Formula, Symmetry, System, Method, Remark, Maximum zone-center phonon frequency (no LO-TO splitting) [cm^-1]
Sr₂K₂NiO₂S₂, I4/mmm, -, r2SCAN, without LO-TO splitting, 411
WRu₃Si₄, R3, -, PBEsol, without LO-TO splitting, 435
TlSiS₃, P-31m, -, rev-vdW-DF2, without LO-TO splitting, 511
Ag₂TiSe₃, Imm2, in the Ag₂SnSe₃ lattice, r2SCAN, without LO-TO splitting, 324
MgHgZn₂Te₄, P-4m2, -, PBEsol, without LO-TO splitting, 280
TlP, I4/m, at a pressure of 1 GPa, r2SCAN, without LO-TO splitting, 423
RbSc₂Cl₇, Cmmm, +3% (001) biaxial strain, r2SCAN+D3(BJ), without LO-TO splitting, 288
HfMoSi₂C₄, P3m1, -, SevenNet-0 (machine-learned potential), without LO-TO splitting, 786
TaW₃, Immm, +2% (001) biaxial strain, EAM (force field), without LO-TO splitting, 218
LiCo2P2, I4/mmm, -, SevenNet-l3i5 (machine-learned potential), without LO-TO splitting, 488
ScZrRhCu, F-43m, at 6 GPa, HSE06, without LO-TO splitting, 248
La₄Al₂O, I4/mmm, -, PBEsol, without LO-TO splitting, 363
K2ThCu2S4, C2/m, at 6 GPa, HISS, without LO-TO splitting, 344
In₄Al₂AsPSb₄, C2, at a pressure of 3 GPa, PBEsol, without LO-TO splitting, 372
CsCdBiCl₆, P312, -, PET-OMAD-S (machine-learned potential), without LO-TO splitting, 244
Ca₂PCl, R-3m, -, PET-OMAD-S (machine-learned potential), without LO-TO splitting, 275